{"formula": "cubic In3Mg", "sg": "Pm-3m, No. 221", "xc": "HSE06 hybrid DFT", "near-Fermi-level density of states (DOS, window half-width ≈ 0.2 eV) [states/eV per atom]": 0.333}
{"formula": "tetragonal NiRhAg4", "sg": "I422, No. 97", "xc": "HSE06 hybrid DFT", "near-Fermi-level density of states (DOS, window half-width ≈ 0.2 eV) [states/eV per atom]": 0.274, "spin polarization near the Fermi level [%]": -20.38, "highest spin moment of any atom [μB]": 1.164}
{"formula": "cubic SnAgLaSr", "sg": "F-43m, No. 216", "xc": "vdW-DF-cx", "near-Fermi-level density of states (DOS, window half-width ≈ 0.2 eV) [states/eV per atom]": 0.522, "mean Fermi velocity ⟨vF⟩ [10⁵ m/s]": 3.363}
{"formula": "orthorhombic Cu3Ba2Se5", "sg": "Cmmm, No. 65", "xc": "HSE06 hybrid DFT", "near-Fermi-level density of states (DOS, window half-width ≈ 0.2 eV) [states/eV per atom]": 0.246}
{"formula": "L12 Rh3Ta", "xc": "DFT (PBEsol)", "near-Fermi-level density of states (DOS, window half-width ≈ 0.2 eV) [states/eV per atom]": 0.517, "mean Fermi velocity ⟨vF⟩ [10⁵ m/s]": 5.390}
{"formula": "trigonal ordered Sn0.25Ge0.125Si0.625", "sg": "P3m1, No. 156", "case": "-0.8% equibiaxial strain in (0001)", "xc": "WC", "remark": "doubtful: the average over energy may be far from the value at the Fermi level itself, and can even change the other way", "near-Fermi-level density of states (DOS, window half-width ≈ 0.2 eV) [states/eV per atom]": 0.102}
{"formula": "Hg2Ge2Bi3As", "sg": "C2", "xc": "N12", "near-Fermi-level density of states (DOS, window half-width ≈ 0.2 eV) [states/eV per atom]": 0.196}
{"formula": "cubic InTa3", "sg": "Pm-3n, No. 223", "case": "under an applied pressure of 6 GPa", "xc": "r2SCAN+SOC", "near-Fermi-level density of states (DOS, window half-width ≈ 0.2 eV) [states/eV per atom]": 1.372}
{"formula": "Cu7Co", "sg": "Fm-3m", "case": "on the lattice of Rh7Co", "xc": "HISS", "near-Fermi-level density of states (DOS, window half-width ≈ 0.2 eV) [states/eV per atom]": 0.246, "spin polarization near the Fermi level [%]": 2.07, "highest spin moment of any atom [μB]": 2.044}
{"formula": "tetragonal IrCaGe3", "sg": "I4mm, No. 107", "xc": "DFT-LDA", "near-Fermi-level density of states (DOS, window half-width ≈ 0.2 eV) [states/eV per atom]": 0.335}
{"formula": "trigonal ZrCu2P2", "sg": "P-3m1, No. 164", "case": "lattice fixed to that of Cu2ZrAs2", "xc": "LAK", "near-Fermi-level density of states (DOS, window half-width ≈ 0.2 eV) [states/eV per atom]": 0.117}
{"formula": "orthorhombic VTaN2", "sg": "Pmma, No. 51", "xc": "optB86b-vdW", "near-Fermi-level density of states (DOS, window half-width ≈ 0.2 eV) [states/eV per atom]": 0.374}